First-principles data

We ran r²SCAN on an In atom (neighbours O at 2.06, 2.07, 2.18, 2.22 and 2.27 Å; nearest metal Ga at 3.07 Å; 5.11 Å from the defect) at an O vacancy (charge +1; the missing O was bonded to 1 In, 2 Ga and 1 Zn; nearest metals Ga at 1.9 Å, Ga at 2.1 Å, In at 2.3 Å, Zn at 2.5 Å and Ga at 2.9 Å) in amorphous InGaZnO4 of low density (4.75 g/cm³) (remark: a learned potential made the glass; this form is never the stable one in HSE06) and found that its Ns↑ − Ns↓ in the atom's PAW sphere is 0.005 electrons, its np↑ − np↓ within the atomic PAW sphere is 0.001 electrons and its l = 2 spin population in the atom's PAW augmentation sphere is 0.001 electrons.
When a C atom (in a molecule with no bond to the surface; bonded to 2 H, C and Si) of intact adsorbed Si(nPr)(OMe)3 on non-crystalline SiO2 carrying 4.1 OH per nm² of surface (at a coverage of 0.69/nm²) is calculated with PBEsol ΔSCF on r2SCAN+rVV10 geometries (remark: not checked against measurements; one small patch, and a learned potential made the glass; the surface is metastable, as it has a lower form), the core-level C 1s binding-energy shift (relative to C bonded to 2 H, C and Si in gaseous Si(nPr)(OMe)3) is -0.32 eV.